{"compound": "ScAu3O6", "space_group": "P-1", "method": "MS-PBEl", "remark": "doubtful: it includes the strain energy of another functional's geometry", "formation energy from the elements [eV per atom]": -0.93}
{"compound": "Au4In3Sn3", "space_group": "P3m1", "method": "r2SCAN", "formation energy from the elements [eV per atom]": -0.20}
{"compound": "RhTeBr", "space_group": "P3m1, No. 156", "system": "two-dimensional crystal, 1 layer", "method": "LDA+SOC", "formation energy from the elements [eV per atom]": -0.51}
{"compound": "Hf2ZrO", "space_group": "Pnna, No. 52", "method": "r2SCAN", "formation energy from the elements [eV per atom]": -1.47}
{"compound": "Ta2WSn", "space_group": "Ama2, No. 40", "method": "HSE06", "remark": "doubtful: it includes the strain energy of another functional's geometry", "formation energy from the elements [eV per atom]": -0.05}
{"compound": "HgZnS2", "space_group": "Pmn21, No. 31", "method": "HSE06", "formation energy from the elements [eV per atom]": -0.60}
{"compound": "Mn3Fe3Co", "space_group": "R3m", "method": "r2SCAN", "remark": "not the ground state; doubtful", "formation energy from the elements [eV per atom]": 0.15}
{"compound": "Al3InGa2Te6", "space_group": "Cm, No. 8", "method": "PET-OMat-S (machine-learned potential)", "formation energy from the elements [eV per atom]": -0.25}
{"compound": "Sc2Fe4SiGeC2", "space_group": "Amm2", "method": "SevenNet-l3i5 (machine-learned potential)", "formation energy from the elements [eV per atom]": -0.50}
{"compound": "Te4O9", "space_group": "R-3", "method": "LDA", "remark": "doubtful: it includes the strain energy of another functional's geometry", "formation energy from the elements [eV per atom]": -1.34}
{"compound": "AuCoF6", "space_group": "P-1", "system": "sheet, 1 layer", "method": "r2SCAN", "remark": "doubtful: it includes the strain energy of another functional's geometry", "formation energy from the elements [eV per atom]": -1.61}
{"compound": "WSe3", "space_group": "Cmcm", "method": "rSCAN", "remark": "doubtful: it includes the strain energy of another functional's geometry", "formation energy from the elements [eV per atom]": -0.02}
{"compound": "Rh3In", "space_group": "Pmmn, No. 59", "method": "PET-MAD-S 1.6 (machine-learned potential)", "formation energy from the elements [eV per atom]": -0.18}
{"compound": "VCo3Ni4", "space_group": "I4/mmm", "method": "r2SCAN", "remark": "doubtful", "formation energy from the elements [eV per atom]": -0.07}
{"compound": "BaNi3Zn2", "space_group": "P6/mmm", "method": "PET-OMat-S (machine-learned potential)", "formation energy from the elements [eV per atom]": -0.13}
{"compound": "Ba4Cd2AsP3", "space_group": "Cm, No. 8", "method": "r2SCAN", "formation energy from the elements [eV per atom]": -1.05}